- Hf1 O6 Pt1 Sr2 (Fm-3m, #225), at 10 GPa: hybrid DFT (HSE06) (remark: doubtful: two programs disagree under PBEsol) real part of the complex refractive index at 193 nm 2.680, k at 193 nm 0.342
- Mo1 N2 V1 (P-6m2, #187): r2SCAN+D3(BJ) enthalpy of formation -0.96 eV/atom